Computed values

We ran r²SCAN+U on the calcium nickel manganese oxide Ca2NiMnO6 in No. 149 and found that its energy of formation is -2.18 eV per atom.
When the potassium manganese indium oxide K2MnIn2O6 in No. 12 is calculated with r²SCAN+U, the energy of formation is -1.89 eV per atom.